DFT-PBEsol gives ZnAl4As4S (space group R3m) a lowest ω$_{opt}$(Γ) (< 0 if imaginary) of 49.49 cm^-1. HISS gives SbSO (space group I4/mmm) (+2% uniaxial strain along [110], other dimensions held) a lowest ω$_{opt}$(Γ) (< 0 if imaginary) of -160.9 cm^-1. DFT-PBEsol predicts that HgZnSn$_2$Sb$_4$ (space group I$\bar{4}$) (+4.5% [110]/[001] shear strain) has a lowest ω$_{opt}$(Γ) (< 0 if imaginary) of 30.09 cm^-1. DFT-PBEsol predicts that MgTiCu4In2 (space group P4/mmm) has a lowest ω$_{opt}$(Γ) (< 0 if imaginary) of 41.21 cm^-1, a phonon-limited basal-plane resistivity at 300 K of 22.11 micro-ohm cm, a c-axis resistivity due to electron-phonon scattering at 300 K of 14.75 micro-ohm cm, an electron-phonon mass enhancement parameter λ of 0.275 and an average distance an electron travels between collisions at 300 K of 8.962 nm.